{"compound": "MnB2", "space_group": "P6/mmm, no. 191", "system": "-1.5% biaxial strain in the (0001) plane", "method": "AM05", "magnetic moment per atom [μB per atom]": 0.00, "experiment": "unstrained MnB2 (AlB2 type, P6/mmm): saturation moment per atom 0.0833 μB (bulk magnetic measurements)"}
{"compound": "YTi4Cu3O12", "space_group": "Im-3", "system": "+1.6% uniaxial strain along [111], other dimensions held", "method": "DFT (PBEsol)", "magnetic moment per atom [μB per atom]": 0.00}
{"compound": "Fe3NiB2", "space_group": "Cmcm, no. 63", "system": "-2% biaxial strain in the (001) plane", "method": "DFT-LDA", "magnetic moment per atom [μB per atom]": 1.00}
{"compound": "Co2ZnSn", "space_group": "P4/mmm, no. 123", "system": "spins ferromagnetic", "method": "DFT (PBE)", "magnetic moment per atom [μB per atom]": 0.14}